Calculated properties

According to transition-state theory on rev-vdW-DF2//r²SCAN+rVV10, the reaction [C4H9S]* + Si(OH)(OtBu)3 → OH* + [C4H9S]Si(OtBu)3 (Si(OH)(OtBu)3 = tris(tert-butoxy)(hydroxy)silane) at a full inhibitor layer of butanethiol (bound by BuSH → C4H9S* + ½ H2; 6.1 per nm²), less one molecule per cell, on clean (110) surface of tungsten (in-plane cell area 1.48 nm², pressure of the gas 10 Pa) (remark: not checked against measurements; a surface atom is drawn up, over an unknown barrier; an inhibitor lifts off the surface, over an unknown barrier; from a constrained structure, not a true saddle; the reference layer relaxed to a lower form; with estimated vibrations) has a log10 of the surface reaction rate constant relative to the adsorbed state, k in s⁻¹, T = 250 °C of -76.9.
According to transition-state theory on ωB97M-V//r²SCAN+rVV10, HfCl4 adsorbed on a full inhibitor layer of 1,2,4-triazole (bound by triazole + OH* → C2H2N3* + H2O; 4.2 per nm²), less one molecule per cell, on amorphous HfO$_2$ with 6.7×10¹⁴ OH/cm² (in-plane cell area 1.19 nm², pressure of the gas 10 Pa) (remark: not checked against measurements; one patch of a glass that a learned potential made; the adsorbed precursor has a lower state, perhaps behind a barrier; with estimated vibrations) has a log10 of the equilibrium fractional coverage of the molecular (non-dissociated) precursor state at 250 °C, ignoring its reactions of 0.0.
According to r²SCAN+rVV10, (1,3-cyclohexadiene)(p-cymene)ruthenium adsorbed on a full inhibitor layer of aniline (bound by aniline → C6H6N* + ½ H2; 4.5 per nm²), less one molecule per cell, on pristine (100) surface of TiN (1.78 nm² supercell) (remark: its electronic state is in doubt) has a nearest molecule-to-inhibitor H-H distance of 2.14 angstrom, a height of the precursor Ru atom above the topmost heavy atom of the undisturbed layer of 2.2 angstrom and a Q$_{Bader}$(adsorbate) of 0.00 e.
At the transition-state theory on r²SCAN+rVV10 level, the reaction Ru(EtCp)2 → Ru(EtCp)* + EtCp* (Ru(EtCp)2 = bis(ethylcyclopentadienyl)ruthenium) at a full inhibitor layer of butylsilane (bound by SiH3(nBu) → SiC4H11* + ½ H2; 6.1 per nm²) on bare Cu(111) (1.48 nm² cell, gas at 10 Pa) (remark: not checked against measurements; a surface atom is drawn up, over an unknown barrier; from a constrained structure, not a true saddle; its electronic state is in doubt; the final products' energy is unknown; with estimated vibrations) shows a log10 of the net turnover frequency in s⁻¹ at 150 °C, neglecting competing reactions of -61.0, a log10 of the net turnover frequency in s⁻¹ at 250 °C, neglecting competing reactions of -49.5 and a log10 of the net turnover frequency in s⁻¹ at 350 °C, neglecting competing reactions of -41.6.
At the optB88-vdW//r²SCAN+rVV10 level, the reaction Ru(acac)3 → Ru(acac)2* + acac* (Ru(acac)3 = tris(acetylacetonato)ruthenium) at a full inhibitor layer of bis(dimethylamino)dimethylsilane (bound by SiMe2(NMe2)2 → SiC6H17N2* + ½ H2; 1.9 per nm²), less one molecule per cell, on clean (0001) surface of ruthenium (1.57 nm² supercell) (remark: not checked against measurements; the top may be a constrained point on the way into the layer) shows a saddle-point energy relative to the isolated reactants of 0.27 eV and a change in transition-state energy due to the inhibitor (inhibited − uninhibited, most favorable site on each) of 3.18 eV.
At the transition-state theory on rev-vdW-DF2//r²SCAN+rVV10 level, the reaction O-H* + Ru(EtCp)(dmpd) → O-Ru(EtCp)* + Hdmpd (Ru(EtCp)(dmpd) = (2,4-dimethylpentadienyl)(ethylcyclopentadienyl)ruthenium) at a full inhibitor layer of (dimethylamino)trimethylsilane (bound by SiMe3(NMe2) + H* → SiC3H9* + C2H7N; 2.8 per nm²), less one molecule per cell, on amorphous SiO$_2$ with 4.1×10¹⁴ OH/cm² (in-plane cell area 1.45 nm², pressure of the gas 10 Pa) (remark: not checked against measurements; from a constrained structure, not a true saddle; one patch of a glass that a learned potential made; the slab has a lower form; the top may be a constrained point on the way into the layer; with estimated vibrations) shows a log10 of the net turnover frequency in s⁻¹ at 150 °C, neglecting competing reactions of -17.0, a log10 of the net turnover frequency in s⁻¹ at 250 °C, neglecting competing reactions of -14.1 and a log10 of the net turnover frequency in s⁻¹ at 350 °C, neglecting competing reactions of -12.2.
At the rev-vdW-DF2//r²SCAN+rVV10 level, the reaction C6H5* + H2 → C6H6 + H* at a full inhibitor layer of C6H6 (bound by C6H6 → C6H5* + ½ H2; 2.6 per nm²) on clean (110) surface of molybdenum (1.54 nm² supercell) (remark: r2SCAN+rVV10 missed its lab check on layers' densities and losses) shows a reaction energy before product desorption, relative to the separated reactants of -1.01 eV, a reaction energy including product desorption, relative to the separated reactants of 1.01 eV, a reaction energy between isolated reactants and isolated products, surface annealed of 0.89 eV and a ΔE$_{des}$ (gaseous product) of 2.02 eV.